First-principles data

N12 run on La3 Ni8 Sc1 (Cm), neutral missing lanthanum atom (next to 4 La and 12 Ni), 36-atom simulation cell finished: density of electronic states g(E) within roughly 0.4 eV on either side of the Fermi level = 0.704 states/eV per atom
HSE06 run on Se1 Sr3 Te2(010) slab (Immm), 13.0 Å slab finished: average nearest-neighbour interatomic distance = 3.205 Å, extent of the slab's atomic coordinates along the surface normal = 10.13 Å, shortest interatomic distance = 3.127 Å
MACE-MPA-0 (machine-learned potential) run on C1 Cr1 Hf1 N1 (P4/mmm), lead dopant on a hafnium site, 1/8 substitution finished: substitutional energy = 7.34 eV
PBEsol run on Rh1 Sr2 Zn1 (R3m) finished: density of electronic states g(E) within roughly 0.4 eV on either side of the Fermi level = 0.599 states/eV per atom
HSE12s run on GaBi2 (I4/mmm), (110) surface, 13.2 Å film finished: theoretical E_gap = 0.00 eV
PBEsol run on stannite Cu2HgSiTe4 (I-42m), Mn substituting for Si, 1 in 4 (remark: doubtful: the moment doesn't fit the electron count, so bands are partly filled on this k-mesh) finished: total magnetic moment per cell = 3.178 μB, largest local spin magnetic moment μ_spin = 3.610 μB
r2SCAN run on Y6Sb5Se (C2/m), neutral N interstitial, 36-atom cell finished: density of electronic states g(E) within roughly 0.4 eV on either side of the Fermi level = 0.182 states/eV per atom
PBEsol run on Au4 Ni1 Y5(101) slab (P4/mmm), 13.8 Å slab finished: density of electronic states g(E) within roughly 0.2 eV on either side of the Fermi level = 0.707 states/eV per atom
PBEsol run on La3 O7 Rh1 (Cmcm) finished: crystal density = 6.806 g cm⁻³, average nearest-neighbour interatomic distance = 2.127 Å, unit-cell edge length a = 11.15 Å, cell length b = 7.334 Å, c lattice constant = 7.540 Å, average distance from Rh to its 6 nearest neighbors = 1.973 Å
PBEsol run on C2 S1 Si1 Ti4 (P6̄m2) finished: volume = 12.4 A^3/atom
HSE06 run on Ga1 N8 Sc1 Y6 (R3̄m), sulfur dopant on a nitrogen site (site 2 of 4), 1/24 substitution finished: theoretical width of the largest electronic gap close to E_F = 1.180 eV, theoretical energy gap between occupied and unoccupied states = 0.000 eV
PBEsol run on Al11 La1 Pd1 (P1̄), neutral oxygen interstitial, 26-site supercell, all Δμ = 0 relative to the elemental phases finished: E_form = -4.01 eV